First-principles data

Formula; Space group; Method; Result
cubic Sc₃SnB; Pm3̄m; DFT-PBE; magnetic moment 0.00 μB per atom
orthorhombic TlHgSbTe₃; Cmcm; r²SCAN+rVV10; theoretical band gap 0.12 eV